Calculated properties

crystal, symmetry, system, theory, result, measured
NiSiO3, R-3, under uniaxial strain of -2.25% in the [0001] direction, r2SCAN, volume 9 Å^3/atom, -
RhIr3Mo4, I4/mmm, -, PET-OMAD-S (machine-learned potential), bulk modulus B 288 GPa, -
ordered CGe0.5Si3.5, Imm2, -, TASK, N(E) within ~0.2 eV of EF 0.035 states/eV per atom, -
Y3Se2SF3, R32, -, r2SCAN, CBM effective mass 0.34 m_0, -
SrSbPO6, P312, -, HSE06, calculated minimum direct energy gap 5.546 eV, -
Ba2PtH4, I4/mmm, -, LDA, volume 16 Å^3/atom, -
ordered In0.5Al0.5P0.25Sb0.75, Pmm2, lattice fixed to that of In2Al2AsSb3, HSE06, calculated band gap Eg 0.9 eV, -
rock-salt RbI, Fm-3m, -, PET-OMAD-S (machine-learned potential), bulk modulus B 11 GPa, bulk modulus 10.6 GPa (300 K)
Al4SrO7, C2/c, -, PBEsol, εs 8, -
Al6As5N, P31m, -, r2SCAN, volume 20 Å^3/atom, -
diamond (C), -, sheared by +3.38% between the [001] and [110] axes, PBEsol, min. optical phonon freq. at Γ (imag. as negative) 1262 1/cm; average ε∞ 5.893; long-wavelength refractive index n∞ averaged over polarisation directions 2.428, "unstrained C (diamond, Fd-3m): electronic permittivity 5.5 (300 K), refractive index 2.4 (visible)"
Co2CaBP, I4mm, -, optB86b-vdW, N(E) within ~0.2 eV of EF 0.398 states/eV per atom, -
V2HfS2Se3Te, Cm, -, rVV10, N(E) within ~0.4 eV of EF 0.516 states/eV per atom; spin polarization near EF 33.69 %; max. atomic spin moment ms 0.981 μ_B; alloy formation enthalpy from the Cm parent compounds Hf3S2Se3Te and V3S2Se3Te 32.08 meV per atom, -
SnPtMg2, P4/mmm, -, PET-MAD-S 1.6 (machine-learned potential), formation energy -0.5 eV per atom, -
Al3RuW2, P6_3/mmc, -, PBEsol, N(E) within ~0.4 eV of EF 0.483 states/eV per atom; G_Hill 123.6 GPa; modulus of elasticity (Hill average) 310.6 GPa; elastic stiffness coefficient c11 362.8 GPa; elastic stiffness coefficient c12 115.2 GPa; elastic stiffness coefficient c13 137.5 GPa, -
AlAgZr, P-6m2, under uniaxial strain of +0.75% in the [0001] direction, SOGGA, N(E) within ~0.2 eV of EF 0.691 states/eV per atom; ⟨vF⟩ 3.617 10⁵ m/s; strain-induced change in total energy 0.033 meV per atom; uniaxial tensile stress (negative in compression) 0.590 GPa, -